DFT results

Zr2Ni12P7 (P-6), r2SCAN structure / PBEsol + Boltzmann transport with a constant mean free path (remark: not checked against measurements) / transverse ordinary magnetoresistance Δρ/ρ0 (three-axis mean, B × mean free path = 100 T·nm) 2.2 % / transverse ordinary magnetoresistance Δρ/ρ0 (three-axis mean, B × mean free path = 1000 T·nm) 67 % / orbital contribution to the longitudinal magnetoresistance at Bλ = 100 T nm, averaged over x, y and z 0.62 % / orbital contribution to the longitudinal magnetoresistance at Bλ = 1000 T nm, averaged over x, y and z 13 %